Calculated properties

crystal, system, functional, remark, shortest edge of the pseudocubic cell [Å], middle edge of the pseudocubic cell [Å], longest edge of the pseudocubic cell [Å]
co-substituted antipolar Pbca-ZrO2 with Al at a cation fraction of 3.12% and F at an anion fraction of 1.56%, "fully relaxed, single Zr31AlO63F SQS", r2SCAN+rVV10, not checked against measurements, 5.025, 5.078, 5.251
ZrO2 with the antipolar Pbca structure, at the equilibrium lattice parameters, PBEsol, -, 5.022, 5.071, 5.248
non-polar orthorhombic (Pbcn) HfO2 with Nb on 12.5% of the cation sites and N on 6.25% of the anion sites, "stress-free, one quasi-random Hf28Nb4O60N4 cell", r2SCAN+rVV10, not checked against measurements, 4.890, 5.183, 5.713
monoclinic (P21/c) ZrO2 with Ce on 12.5% of the cation sites, "clamped to the polar phase's (111) plane at +2% biaxial strain, in its own lowest orientation, one quasi-random Zr28Ce4O64 cell", r2SCAN, not checked against measurements, 5.050, 5.195, 5.392
"orthorhombic antipolar Hf0.5Zr0.5O2 (space group No. 61, Pbca) containing gallium on 6.25% of its cation sites and charge-balancing oxygen vacancies on 1.56% of its O sites", "epitaxially strained to the (001) plane of the polar phase at -1% biaxial strain, in its own lowest-energy orientation, single Hf15Zr15Ga2O63 SQS", PBEsol, not checked against measurements, 4.973, 5.079, 5.183
HfO2 with the antipolar Pbca structure, "in-plane lattice fixed to the polar phase's (001) plane at -1% biaxial strain, most stable orientation of this phase", LDA, not checked against measurements, 4.928, 5.026, 5.131
"HfO2:Gd,F (P21/c monoclinic) with 3.12% cation-site Gd and 1.56% anion-site F", "fully relaxed, single Hf31GdO63F SQS", r2SCAN, not checked against measurements, 5.130, 5.191, 5.307
monoclinic (P21/c) Hf0.5Zr0.5O2 with Mn on 9.38% of the cation sites and compensating vacancies on 4.69% of the O sites, "stress-free, one quasi-random Zr15Hf14Mn3O61 cell", HSE06, not checked against measurements, 5.154, 5.155, 5.309
Hf0.5Zr0.5O2 in the tetragonal P42/nmc phase with 6.25% germanium substitution on the cation sublattice, "epitaxially strained to the (001) plane of the polar phase at -3% biaxial strain, in its own lowest-energy orientation, single Hf15Zr15Ge2O64 SQS", r2SCAN, "not checked against measurements; the tetragonal cell is distorted, and is tetragonal only on average", 4.878, 5.143, 5.307
"titanium-doped HfO2, antipolar orthorhombic phase (Pbca), dopant concentration 6.25% of cation sites", "epitaxially strained to the (111) plane of the polar phase at -3% biaxial strain, in its own lowest-energy orientation, single Hf30Ti2O64 SQS", r2SCAN+rVV10, not checked against measurements, 4.923, 4.982, 5.150
antipolar Pbca polymorph of ZrO2 co-substituted with aluminum (3.12% of metal sites) and gallium (3.12% of metal sites) and compensated by oxygen vacancies (1.56% of oxygen sites), "fully relaxed, single Zr30AlGaO63 SQS", PBEsol, not checked against measurements, 5.010, 5.067, 5.224
charge-compensated Gd-doped tetragonal HfO2 (P42/nmc) with Gd on 6.25% of cation sites and vacancies on 1.56% of O sites, "epitaxially strained to the (001) plane of the polar phase at -2% biaxial strain, in its own lowest-energy orientation, single Hf30Gd2O63 SQS", r2SCAN+rVV10, not checked against measurements, 4.936, 5.124, 5.146
"titanium-doped ZrO2, antipolar orthorhombic phase (Pbca), dopant concentration 6.25% of cation sites", "epitaxially strained to the (111) plane of the polar phase at +2% biaxial strain, in its own lowest-energy orientation, single Zr30Ti2O64 SQS", r2SCAN, not checked against measurements, 5.077, 5.123, 5.308
charge-compensated Ba-doped tetragonal Hf0.75Zr0.25O2 (P42/nmc) with Ba on 3.12% of cation sites and vacancies on 1.56% of O sites, "fully relaxed, single Hf23Zr8BaO63 SQS", r2SCAN, "not checked against measurements; the tetragonal cell is distorted, and is tetragonal only on average", 5.105, 5.129, 5.149
"Hf0.5Zr0.5O2, polar orthorhombic phase (Pca21)", "epitaxially strained to the (001) plane of the polar phase at -3% biaxial strain, in its own lowest-energy orientation, single Hf16Zr16O64 SQS", LDA, not checked against measurements, 4.847, 5.042, 5.255
"orthorhombic antipolar HfO2 (space group No. 61, Pbca) containing aluminum on 6.25% of its cation sites and charge-balancing oxygen vacancies on 1.56% of its O sites", "epitaxially strained to the (111) plane of the polar phase at 0% biaxial strain, in its own lowest-energy orientation, single Hf30Al2O63 SQS", LDA, not checked against measurements, 4.942, 4.977, 5.150
"magnesium-doped HfO2, monoclinic P21/c polymorph, 6.25% cation-site substitution, 3.12% of O sites vacant as compensation", "epitaxially strained to the (111) plane of the polar phase at 0% biaxial strain, in its own lowest-energy orientation, single Hf30Mg2O62 SQS", PBEsol, not checked against measurements; the monoclinic phase is strongly distorted, 5.049, 5.148, 5.347
"ZrO2:Y,Ge (P21/c monoclinic), Y on 6.25% and Ge on 3.12% of cation sites, compensating vacancies on 1.56% of O sites", "fully relaxed, single Zr29Y2GeO63 SQS", HSE06, not checked against measurements, 5.177, 5.203, 5.340
"samarium-doped HfO2, monoclinic P21/c polymorph, 12.5% cation-site substitution, 3.12% of O sites vacant as compensation", "fully relaxed, single Hf28Sm4O62 SQS", HSE06, not checked against measurements, 5.186, 5.217, 5.341
"ZrO2 with the monoclinic P21/c structure, N incorporated on 3.12% of anion sites, O-site vacancies (1.56%) providing charge compensation", "no external stress, supercell composition Zr32O61N2", r2SCAN+rVV10, not checked against measurements, 5.145, 5.221, 5.308
tetragonal (P42/nmc) Hf0.5Zr0.5O2 with Sc on 6.25% of the cation sites and compensating vacancies on 1.56% of the O sites, "clamped to the polar phase's (001) plane at -1% biaxial strain, in its own lowest orientation, one quasi-random Hf15Zr15Sc2O63 cell", r2SCAN+rVV10, not checked against measurements, 4.990, 5.079, 5.189
"orthorhombic antipolar ZrO2 (space group No. 61, Pbca) containing zinc on 9.38% of its cation sites and charge-balancing oxygen vacancies on 4.69% of its O sites", "fully relaxed, single Zr29Zn3O61 SQS", r2SCAN+rVV10, not checked against measurements, 5.047, 5.102, 5.206
"orthorhombic antipolar Hf0.5Zr0.5O2 (space group No. 61, Pbca) containing calcium on 3.12% of its cation sites and charge-balancing oxygen vacancies on 1.56% of its O sites", "fully relaxed, single Zr16Hf15CaO63 SQS", PBEsol, not checked against measurements, 5.011, 5.081, 5.239